Calculated properties

the (110) chalcopyrite LiGaTe₂ surface was studied in band alignment (HSE06, as a correction to r²SCAN+rVV10) (remark: about 0.3 eV less on a face of like energy), where its HSE06 limiting driving force for water splitting at pH 7 on the most stable surface equals 0.63 eV. Within band alignment (HSE06, as a correction to r²SCAN+rVV10), the (110) tetragonal Zn₂SnGeP₄ surface (space group I4̄, tetragonal) is found to have a HSE06 limiting driving force for water splitting at pH 7 on the most stable surface of 0.28 eV. the (102) tetragonal Ga₄GeSb₂Te surface (space group I4̄, tetragonal) (against: water) was studied in band alignment (HSE06, as a correction to r²SCAN+rVV10), where its HSE06 limiting driving force for water splitting at pH 7 on the most stable surface equals -0.45 eV. Within band alignment (HSE06, as a correction to r²SCAN+rVV10), the (100) surface of Li2SrGeTe4 (space group I-42m) (remark: about 0.5 eV more on a face of like energy) is found to have a HSE06 limiting driving force for water splitting at pH 7 on the most stable surface of -1.12 eV.